Calculated properties

compound	symmetry	system	functional	remark	isotropic ²⁷Al hyperfine coupling a [MHz]	axial ²⁷Al hyperfine coupling b (A∥ = a + 2b) [MHz]
wurtzite AlN	P63mc	interstitial N, charge +2, spin 1/2, about C1 symmetry, nucleus: Al with 4 N at 1.82 to 1.93 Å, 1.93 Å from the atom with the most spin	r2SCAN on HSE06 geometries	the isotropic part lacks core polarization	6.78	2.98
alpha-Al2O3	R-3c	vacancy of Al, charge +1, spin 1, about C1 symmetry, nucleus: Al with 6 O at 1.84 to 1.96 Å, 1.91 Å from the atom with the most spin	HSE	the state is in doubt; the isotropic part lacks core polarization	-9.63	0.70
quartz (silica)	P3_221	Al_Si-N_O pair, charge +1, spin 1/2, about C1 symmetry, nucleus: Al with 3 O at 1.66 to 1.95 Å and 1 N at 1.92 Å, part of the defect, 1.92 Å from the atom with the most spin	HSE	the isotropic part lacks core polarization	-26.6	1.35
wurtzite zinc oxide	P6_3mc	Al_Zn-V_Zn pair, charge 0, spin 1/2, about C1 symmetry, nucleus: Al with 4 O at 1.73 to 1.80 Å, part of the defect, 5.26 Å from the atom with the most spin	DD-PBE0 on HSE06 geometries	the isotropic part lacks core polarization	-0.17	0.13